Simulation summary

With DFT-PBEsol, we obtain for Co-site Si at the commensurate B20 CoSi(001)/TiN(111) heterointerface, N-terminated on the TiN side (1 antisite/1.15 nm², 6:15 surface-cell match, twist angle 0°, strain in TiN of 1.5% and -2.4%) (remark: the same calculation in r2SCAN missed its lab check; an idealized interface, with no sites tried inside the TiN; the interface was relaxed in a higher electronic state) a Rice–Wang ΔW_sep per antisite atom, antisite on the CoSi fracture surface (negative = embrittling) of 0.27 eV.